Simulation summary

## eta2-AlCu, (31-3)-oriented surface
r²SCAN results
remark: on (31−3), N next to Al, H to Cu
r²SCAN barrier height ΔE‡ for dissociating adsorbed NH3: 0.95 eV
NH3 dissociation TS energy (r2SCAN): -0.13 eV

## P7Pb (P2_1/c)
r²SCAN results
average volume per atom: 23 A^3/atom

## HLiS (Pcca)
HSE06 results
calculated smallest valence-to-conduction band separation at the same k-point: 4.64 eV

## LaSc15In16S48 (P1)
HSE06+D3 results
magnetic moment: 0.0 μB/atom

## Al2Se6Zn3 (R3)
r2SCAN+rVV10 results
enthalpy of formation: -0.9 eV per atom

## Cs2F6Hf (P-3m1)
HSE06 results
calculated energy band gap: 9.4 eV

## O7Sc2Ti2 (C2/m)
HSEsol results
calculated smallest valence-to-conduction band separation at the same k-point: 5.65 eV
crystal density: 3.52 g/cm³
decomposition energy ΔE_d (compound minus competing phases): 17 meV per atom

## HI8N8Zr8 (Pmm2)
r2SCAN+rVV10 results
average volume per atom: 24 A^3/atom

## CdHg2MgS4 (I-42m)
the study of doping limits (r2SCAN+rVV10, against HSE06's band edges) results
n-type doping limit (E_CBM − E_F): -0.30 eV
Fermi-level limit for hole doping, measured upward from the top of the valence band: 0.35 eV
doping limit (lesser of n-type and p-type): -0.30 eV

## GaMgTb (P-62m)
r2SCAN+rVV10 results
B_0: 66 GPa

## monoclinic Cu2SiS3 (Cc)
r2SCAN, averaged at 300 K, over all directions results
direction-averaged hole mass: 1.23 m_e

## BeZnSi2P4 (I-4), (100) surface
r²SCAN results
surface energy σ: 1.1 J/m²

## thortveitite-type As2Cd2O7
r²SCAN results
crystal density: 5.34 g/cm³
decomposition energy ΔE_d (compound minus competing phases): 7 meV per atom
cohesive energy (E_coh): 3.94 eV per atom

## Li2N2Th (P-3m1)
r²SCAN results
enthalpy of formation: -1.2 eV per atom

## AsPo2SiZr2 (P-4m2)
r²SCAN results
enthalpy of formation: -0.8 eV per atom

## TiTa5C4 (C2/m)
r²SCAN results
enthalpy of formation: -0.7 eV per atom